DFT results

F on O's site next to P on Si's site in α-quartz SiO2 [P3221] (charge 0, C1 symmetry, local vibrational mode: the 3rd highest of 3, mostly of atoms other than the defect's P and F, in a phonon gap) was studied in PBEsol at r²SCAN's lattice (remark: its lab check passed, but had no case like this), where its harmonic wavenumber equals 896 cm-1.